Computed values

According to CCSD(T) with measured sublimation enthalpies and rev-vdW-DF2's formation energy of the solid, TiSi$_2$(s) formation via TiBr$_4$(g) + 8 SiH$_2$I$_2$(g) → TiSi$_2$(s) + 4 SiI$_4$(g) + 2 SiBr$_2$(g) + 8 H$_2$(g) has a reaction enthalpy ΔH at T = 298 K of 2.20 eV.

At the ωB97M-V with measured sublimation enthalpies level, the reaction CoCp(CO)2(g) + 4 O3(g) → Co(s) + 7 CO2(g) + 5/2 H2(g) (remark: this method missed its lab check) shows a reaction enthalpy ΔH at T = 298 K of -34.69 eV.

At the ωB97M-V with measured sublimation enthalpies and rev-vdW-DF2's formation energy of the solid level, the reaction 3 Al(C2H5)3(g) + Ni(CH2CHCH2)2(g) → NiAl(s) + 2 Al(CH2CHCH2)(C2H5)2(g) + 5 C2H4(g) + 5/2 H2(g) (remark: this method missed its lab check) shows a reaction enthalpy ΔH at T = 298 K of 1.34 eV.

At the ωB97M(2) with measured sublimation enthalpies and rev-vdW-DF2's formation energy of the solid level, the reaction 1/2 [NiCl2]2(g) + 6 SiH3Cl(g) → NiSi2(s) + 4 SiH2Cl2(g) + 5 H2(g) (remark: the same calculation in ωB97M-V missed its lab check) shows a reaction enthalpy ΔH at T = 298 K of -3.59 eV.

At the ωB97M-V with measured sublimation enthalpies level, the reaction Ru(acac)2(CO)2(g) + 2 Al(CH3)3(g) → Ru(s) + 2 Al(acac)(CH3)2(g) + CH3CCH(g) + HCHO(g) + 1/2 O2(g) (acac: acetylacetonate) (remark: this method missed its lab check) shows a reaction enthalpy ΔH at T = 298 K of -0.14 eV.

At the CCSD(T) with measured sublimation enthalpies level, MoOCl$_4$(g) + 2 Al(CH$_3$)$_3$(g) → Mo(s) + 2 Al(CH$_3$)Cl$_2$(g) + CO(g) + 3 CH$_4$(g) shows a reaction enthalpy ΔH at T = 298 K of -5.62 eV.

According to ωB97M(2) with measured sublimation enthalpies, the reaction 3 WOF4(g) + 3 CO(g) → W(s) + 2 WF6(g) + 3 CO2(g) (remark: the same calculation in ωB97M-V missed its lab check) has a reaction enthalpy ΔH at T = 298 K of -0.15 eV.

According to CCSD(T) with measured sublimation enthalpies, the reaction Ir(hfac)(CO)2(g) + 4 H2O(g) → Ir(s) + CF3CHO(g) + 2 CO2(g) + 3 CO(g) + 5/2 H2(g) + 3 HF(g) (hfac: hexafluoroacetylacetonate) has a reaction enthalpy ΔH at T = 298 K of 1.61 eV.

According to ωB97M(2) with measured sublimation enthalpies and rev-vdW-DF2's formation energy of the solid, the reaction Cu(hfac)2(g) + 5/2 [AlH(CH3)2]3(g) → CuAl(s) + Al(hfac)(CH3)2(g) + 11/2 AlH2(CH3)(g) + 7/2 CH3CCH(g) + 2 CO(g) + 6 HF(g) (hfac: hexafluoroacetylacetonate) (remark: the same calculation in ωB97M-V missed its lab check) has a reaction enthalpy ΔH at T = 298 K of 10.46 eV.

At the ωB97M(2) with measured sublimation enthalpies level, the reaction NiCp2(g) → Ni(s) + 5/3 C6H6(g) (remark: the same calculation in ωB97M-V missed its lab check) shows a reaction enthalpy ΔH at T = 298 K of -1.20 eV.

According to ωB97M(2) with measured sublimation enthalpies and rev-vdW-DF2's formation energy of the solid, the reaction Ti(CH3)2Cp2(g) + 5 Al(CH3)3(g) + 17/2 H2(g) → Al3Ti(s) + 2 AlCp(g) + 17 CH4(g) (remark: the same calculation in ωB97M-V missed its lab check) has a reaction enthalpy ΔH at T = 298 K of -8.47 eV.

According to ωB97M(2) with measured sublimation enthalpies and rev-vdW-DF2's formation energy of the solid, the reaction 5 Mo(C$_6$H$_6$)$_2$(g) + 3 SiCl$_4$(g) + 6 H$_2$(g) → Mo$_5$Si$_3$(s) + 10 C$_6$H$_6$(g) + 12 HCl(g) (remark: the same calculation in ωB97M-V missed its lab check) has a reaction enthalpy ΔH at T = 298 K of -0.62 eV.

At the ωB97M(2) with measured sublimation enthalpies and rev-vdW-DF2's formation energy of the solid level, the reaction Ni(EtCp)2(g) + 1/2 Si2Cl6(g) + 1/2 H2(g) → NiSi(s) + 2 cyclo[C(CHCH3)CHCHCHCH](g) + 3 HCl(g) (remark: the same calculation in ωB97M-V missed its lab check) shows a reaction enthalpy ΔH at T = 298 K of 3.57 eV.

According to ωB97M(2) with measured sublimation enthalpies and rev-vdW-DF2's formation energy of the solid, the reaction 2 Ni(iPr-dad)2(g) + SiHCl3(g) + 13 H2(g) → Ni2Si(s) + 16 C2H4(g) + 3 HCl(g) + 8 NH3(g) (iPr-dad: 1,4-diisopropyl-1,4-diazabutadiene) (remark: the same calculation in ωB97M-V missed its lab check) has a reaction enthalpy ΔH at T = 298 K of 5.88 eV.

At the CCSD(T) with measured sublimation enthalpies and rev-vdW-DF2's formation energy of the solid level, the reaction 5 Ti(CH3)2Cp2(g) + 3 SiH3CH3(g) → Ti5Si3(s) + 10 CpH(g) + 13/2 C2H4(g) + 6 H2(g) shows a reaction enthalpy ΔH at T = 298 K of 10.08 eV.

According to ωB97M(2) with measured sublimation enthalpies and rev-vdW-DF2's formation energy of the solid, the reaction Co(iPr-dad)2(g) + 2/3 Si3H8(g) → CoSi2(s) + 4 CH3CCH(g) + 4 HCN(g) + 26/3 H2(g) (iPr-dad: 1,4-diisopropyl-1,4-diazabutadiene) (remark: the same calculation in ωB97M-V missed its lab check) has a reaction enthalpy ΔH at T = 298 K of 11.67 eV.